Task: estimate the DFT (LDA) result for LuCuSe2 (C2/m, monoclinic).
Answer: volume 20.5 Å³ per atom